First-principles data

Crystal & Space group & Theory & Result \\
\hline
ScHfN$_{2}$ & R-3m & DFT (r2SCAN) & interband ε2 (0.5 eV) 1.7; interband ε2 (0.75 eV) 1.1; interband ε2 (1 eV) 0.94; interband ε2 (1.25 eV) 0.61; interband ε2 (1.5 eV) 0.39; interband ε2 (2 eV) 0.18 \\
Mg$_{6}$CuAg$_{5}$ & Cmmm & DFT (r2SCAN) & interband ε2 (0.5 eV) 22; interband ε2 (0.75 eV) 22; interband ε2 (1 eV) 9.5; interband ε2 (1.25 eV) 8.3; interband ε2 (1.5 eV) 10; interband ε2 (2 eV) 20 \\
PtInGe & C2/m & DFT (r2SCAN) & interband ε2 (0.5 eV) 34; interband ε2 (0.75 eV) 19; interband ε2 (1 eV) 24; interband ε2 (1.25 eV) 23; interband ε2 (1.5 eV) 26; interband ε2 (2 eV) 23 \\
CaNiAl$_{4}$ & Cmcm & DFT (r2SCAN) & interband ε2 (0.5 eV) 54; interband ε2 (0.75 eV) 47; interband ε2 (1 eV) 36; interband ε2 (1.25 eV) 34; interband ε2 (1.5 eV) 25; interband ε2 (2 eV) 22 \\
CaRu$_{2}$Ga$_{2}$C & P4/mmm & DFT (r2SCAN) & interband ε2 (0.5 eV) 11; interband ε2 (0.75 eV) 32; interband ε2 (1 eV) 39; interband ε2 (1.25 eV) 28; interband ε2 (1.5 eV) 21; interband ε2 (2 eV) 18 \\
Ti$_{4}$InC$_{2}$Te & P-6m2 & DFT (r2SCAN) & interband ε2 (0.5 eV) 60; interband ε2 (0.75 eV) 44; interband ε2 (1 eV) 34; interband ε2 (1.25 eV) 25; interband ε2 (1.5 eV) 21; interband ε2 (2 eV) 18 \\
Au$_{8}$GaGe$_{2}$ & P2/m & DFT (r2SCAN) & interband ε2 (3 eV) 8.3; interband ε2 (5 eV) 5.4 \\
Y5TeSe4 & C2/m & r2SCAN+rVV10 & interband ε2 (0.5 eV) 68; interband ε2 (0.75 eV) 25; interband ε2 (1 eV) 11; interband ε2 (1.25 eV) 6.2; interband ε2 (1.5 eV) 4.3; interband ε2 (2 eV) 2.9 \\